Calculated properties

We ran Boltzmann equation in r2SCAN+U on NaPb2Mn2V3O12 in I41/acd (temperature: 300) (remark: without scattering by spins) and found that its mean lattice thermal conductivity at 300 K by the Boltzmann equation in r2SCAN+U is 0.91 W/(m K), its lattice thermal conductivity in its worst direction at 300 K by the Boltzmann equation in r2SCAN+U is 0.90 W/(m K) and its ratio of the best direction's lattice thermal conductivity to the worst's at 300 K by the Boltzmann equation in r2SCAN+U is 1.04.
When Co7Si6O12Cl14 in P-3 (temperature: 300) is calculated with Boltzmann equation in r2SCAN+U+rVV10 (remark: without scattering by spins), the mean lattice thermal conductivity at 300 K by the Boltzmann equation in r2SCAN+U is 9.75 W/(m K), the lattice thermal conductivity in its worst direction at 300 K by the Boltzmann equation in r2SCAN+U is 0.60 W/(m K) and the ratio of the lattice thermal conductivity in r2SCAN+U with dispersion forces at 300 K in the best direction to that in the worst is 24.